Computed values

With r²SCAN+rVV10, we obtain for Sb4Se3SI4 (Pm) (remark: doubtful: it includes the strain energy of another functional's geometry) an E<sub>mix</sub> (ref. SbSeI and SbSI, both Pnma) of 1.860 meV per atom.